RbCsSc2Te4 [P-6m2] | GW (G0W0 from PBEsol) | calculated direct gap E_g,dir 2.557 eV
RbLiTiF6 [P312] | GW (G0W0 from PBEsol) | calculated direct gap E_g,dir 9.611 eV
SrSe4 [#15] | HISS (remark: doubtful: this method may have relaxed the cell to another structure than the given one) | calculated direct gap E_g,dir 2.315 eV
NaMgTlF4 [I4mm] | optB88-vdW | calculated direct gap E_g,dir 3.853 eV